Computed values

| crystal | space group | case | theory | remark | result |
|---|---|---|---|---|---|
| DyAuIn | P-62m | - | r2SCAN | - | electron phonon coupling lambda 0.30; three lowest branches share of lambda 44 %; superconducting temperature without 4f moments 0.00 K; superconducting temperature anisotropic without 4f moments 0.00 K; Sommerfeld coefficient with phonon enhancement 2.9 mJ/(K² mol of formula units); states of both spins at Fermi level 0.32 per eV per atom |
| Na2 O10 Te2 U1 | No. 12 | holes | r2SCAN + SOC | The holes are so heavy that they may hop rather than move in bands, which the calculation assumes | Seebeck coefficient at 600 K (doping 1e+18 per cm³) 808 μV/K; Seebeck coefficient at 600 K (doping 1e+19 per cm³) 609 μV/K; Seebeck coefficient at 600 K (doping 1e+20 per cm³) 411 μV/K; Seebeck coefficient at 600 K (doping 1e+21 per cm³) 215 μV/K |